Calculations on Ce₂TeF₄ (R3̄m, rhombohedral) with r2SCAN+U shifted to the HSE06 gap yield an onset of direct absorption at 1 per μm of 2.86 eV, a theoretical onset above band gap of 0.01 eV, an onset of direct absorption at 10 per μm of 3.79 eV, a direct absorption at 589 nm of 0.00 per μm and an efficiency of an ideal solar cell 0.5 μm thick by direct absorption of 6.1 %.

Calculations on Cs2Mn(SeO4)2·6H2O (P21/c) with r2SCAN+U shifted to the HSE06 gap yield an onset of direct absorption at 1 per μm of 6.78 eV, a theoretical onset above band gap of 2.44 eV, an onset of direct absorption at 10 per μm of 7.27 eV, a direct absorption at 589 nm of 0.00 per μm and an efficiency of an ideal solar cell 0.5 μm thick by direct absorption of 0.0 %.

With r2SCAN+rVV10 shifted to the HSE06 gap, we obtain for ordered Rb₀.₅K₀.₅PuCl₄ (P2/m, monoclinic) an onset of direct absorption at 1 per μm of 5.54 eV, a theoretical onset above band gap of 1.88 eV, an onset of direct absorption at 10 per μm of 6.20 eV, a direct absorption at 589 nm of 0.00 per μm and an efficiency of an ideal solar cell 0.5 μm thick by direct absorption of 0.0 %.

With r2SCAN shifted to the HSE06 gap, we obtain for Tutton salt Rb₂Cu(SO₄)₂·6H₂O an onset of direct absorption at 1 per μm of 5.83 eV, a theoretical onset above band gap of 1.28 eV, an onset of direct absorption at 10 per μm of 9.86 eV, a direct absorption at 589 nm of 0.00 per μm and an efficiency of an ideal solar cell 0.5 μm thick by direct absorption of 0.0 %.

Calculations on thortveitite-type Cd₂V₂O₇ with r2SCAN shifted to the HSE06 gap yield an onset of direct absorption at 1 per μm of 4.21 eV, a theoretical onset above band gap of 0.25 eV, an onset of direct absorption at 10 per μm of 4.28 eV, a direct absorption at 589 nm of 0.00 per μm and an efficiency of an ideal solar cell 0.5 μm thick by direct absorption of 0.0 %.

With r2SCAN shifted to the HSE06 gap, we obtain for PrSc(BO₃)₂ (R3̄, rhombohedral) (remark: 4f levels left out) an onset of direct absorption at 1 per μm of 6.45 eV, a theoretical onset above band gap of 0.02 eV, an onset of direct absorption at 10 per μm of 6.97 eV, a direct absorption at 589 nm of 0.00 per μm and an efficiency of an ideal solar cell 0.5 μm thick by direct absorption of 0.0 %.

Calculations on BaMnBr4 (I41/amd) with r2SCAN+U+rVV10 shifted to the HSE06 gap yield an onset of direct absorption at 1 per μm of 5.32 eV, a theoretical onset above band gap of 0.03 eV, an onset of direct absorption at 10 per μm of 5.52 eV, a direct absorption at 589 nm of 0.00 per μm and an efficiency of an ideal solar cell 0.5 μm thick by direct absorption of 0.0 %.

With r2SCAN shifted to the HSE06 gap+SOC, we obtain for TlCdIBr2 (P21/m) an onset of direct absorption at 1 per μm of 3.64 eV, a theoretical onset above band gap of 0.50 eV, an onset of direct absorption at 10 per μm of 3.88 eV, a direct absorption at 589 nm of 0.00 per μm and an efficiency of an ideal solar cell 0.5 μm thick by direct absorption of 1.0 %.

Calculations on GaC₃NH₁₂ (R3m, rhombohedral) with r2SCAN+rVV10 shifted to the HSE06 gap yield an onset of direct absorption at 1 per μm of 6.97 eV, a theoretical onset above band gap of 0.10 eV, an onset of direct absorption at 10 per μm of 6.97 eV, a direct absorption at 589 nm of 0.00 per μm and an efficiency of an ideal solar cell 0.5 μm thick by direct absorption of 0.0 %.

Calculations on CsNaLiBr₃ (Cmcm, orthorhombic) with r2SCAN+rVV10 shifted to the HSE06 gap yield an onset of direct absorption at 1 per μm of 5.79 eV, a theoretical onset above band gap of 0.03 eV, an onset of direct absorption at 10 per μm of 6.63 eV, a direct absorption at 589 nm of 0.00 per μm and an efficiency of an ideal solar cell 0.5 μm thick by direct absorption of 0.0 %.

With r2SCAN+U shifted to the HSE06 gap, we obtain for K₃Mn(AsO₄)₂ (C2/m, monoclinic) an onset of direct absorption at 1 per μm of 3.68 eV, a theoretical onset above band gap of 0.69 eV, an onset of direct absorption at 10 per μm of 3.73 eV, a direct absorption at 589 nm of 0.00 per μm and an efficiency of an ideal solar cell 0.5 μm thick by direct absorption of 0.9 %.

With r2SCAN shifted to the HSE06 gap, we obtain for CsPb(BF₄)Cl₂ (P4̄m2, tetragonal) an onset of direct absorption at 1 per μm of 4.61 eV, a theoretical onset above band gap of 0.16 eV, an onset of direct absorption at 10 per μm of 4.62 eV, a direct absorption at 589 nm of 0.00 per μm and an efficiency of an ideal solar cell 0.5 μm thick by direct absorption of 0.0 %.

Calculations on CsK₂SbF₆ (R3, rhombohedral) with r2SCAN shifted to the HSE06 gap yield an onset of direct absorption at 1 per μm of 5.81 eV, a theoretical onset above band gap of 0.01 eV, an onset of direct absorption at 10 per μm of 6.01 eV, a direct absorption at 589 nm of 0.00 per μm and an efficiency of an ideal solar cell 0.5 μm thick by direct absorption of 0.0 %.

Calculations on C₅H₅Br₅ (P2₁/c, monoclinic) with r2SCAN+rVV10 shifted to the HSE06 gap yield an onset of direct absorption at 1 per μm of 4.95 eV, a theoretical onset above band gap of 0.10 eV, an onset of direct absorption at 10 per μm of 5.23 eV, a direct absorption at 589 nm of 0.00 per μm and an efficiency of an ideal solar cell 0.5 μm thick by direct absorption of 0.0 %.

Calculations on NaAlCr2O8 (C2/m) with r2SCAN shifted to the HSE06 gap yield an onset of direct absorption at 1 per μm of 3.66 eV, a theoretical onset above band gap of 0.09 eV, an onset of direct absorption at 10 per μm of 3.93 eV, a direct absorption at 589 nm of 0.00 per μm and an efficiency of an ideal solar cell 0.5 μm thick by direct absorption of 0.7 %.

With r2SCAN+U shifted to the HSE06 gap, we obtain for MgV₂O₄ (C2/c, monoclinic) an onset of direct absorption at 1 per μm of 2.86 eV, a theoretical onset above band gap of 0.23 eV, an onset of direct absorption at 10 per μm of 2.96 eV, a direct absorption at 589 nm of 0.00 per μm and an efficiency of an ideal solar cell 0.5 μm thick by direct absorption of 5.9 %.

Calculations on Cs4Co3F10 (P-1) with r2SCAN+U shifted to the HSE06 gap yield an onset of direct absorption at 1 per μm of 5.38 eV, a theoretical onset above band gap of 0.62 eV, an onset of direct absorption at 10 per μm of 7.52 eV, a direct absorption at 589 nm of 0.00 per μm and an efficiency of an ideal solar cell 0.5 μm thick by direct absorption of 0.0 %.

With r2SCAN+rVV10 shifted to the HSE06 gap, we obtain for Mg3Ge2O5(OH)4 (P31m) an onset of direct absorption at 1 per μm of 4.87 eV, a theoretical onset above band gap of 0.06 eV, an onset of direct absorption at 10 per μm of 6.98 eV, a direct absorption at 589 nm of 0.00 per μm and an efficiency of an ideal solar cell 0.5 μm thick by direct absorption of 0.0 %.

With r2SCAN shifted to the HSE06 gap, we obtain for Ba₃Sc₂MoO₉ (P3̄m1, trigonal) an onset of direct absorption at 1 per μm of 3.39 eV, a theoretical onset above band gap of 0.24 eV, an onset of direct absorption at 10 per μm of 3.91 eV, a direct absorption at 589 nm of 0.00 per μm and an efficiency of an ideal solar cell 0.5 μm thick by direct absorption of 1.5 %.

With r2SCAN+rVV10 shifted to the HSE06 gap, we obtain for SrSAt (C2/m, monoclinic) an onset of direct absorption at 1 per μm of 3.54 eV, a theoretical onset above band gap of 0.12 eV, an onset of direct absorption at 10 per μm of 3.67 eV, a direct absorption at 589 nm of 0.00 per μm and an efficiency of an ideal solar cell 0.5 μm thick by direct absorption of 1.0 %.

With r2SCAN shifted to the HSE06 gap, we obtain for RaLuSi₄N₇ (P6₃mc, hexagonal) an onset of direct absorption at 1 per μm of 4.89 eV, a theoretical onset above band gap of 0.58 eV, an onset of direct absorption at 10 per μm of 5.45 eV, a direct absorption at 589 nm of 0.00 per μm and an efficiency of an ideal solar cell 0.5 μm thick by direct absorption of 0.0 %.

Calculations on C₆H₁₀N₃O₁₁P₂Tb (C2/c, monoclinic) with r2SCAN+rVV10 shifted to the HSE06 gap (remark: 4f levels left out) yield an onset of direct absorption at 1 per μm of 4.98 eV, a theoretical onset above band gap of 0.06 eV, an onset of direct absorption at 10 per μm of 6.17 eV, a direct absorption at 589 nm of 0.00 per μm and an efficiency of an ideal solar cell 0.5 μm thick by direct absorption of 0.0 %.

Calculations on Fe₂GeO₅ (P1̄, triclinic) with r2SCAN+U shifted to the HSE06 gap yield an onset of direct absorption at 1 per μm of 3.33 eV, a theoretical onset above band gap of 0.38 eV, an onset of direct absorption at 10 per μm of 3.93 eV, a direct absorption at 589 nm of 0.00 per μm and an efficiency of an ideal solar cell 0.5 μm thick by direct absorption of 1.9 %.

Calculations on TlSrO₂Cl (P2₁/m, monoclinic) with r2SCAN shifted to the HSE06 gap yield an onset of direct absorption at 1 per μm of 3.89 eV, a theoretical onset above band gap of 0.50 eV, an onset of direct absorption at 10 per μm of 4.28 eV, a direct absorption at 589 nm of 0.00 per μm and an efficiency of an ideal solar cell 0.5 μm thick by direct absorption of 0.1 %.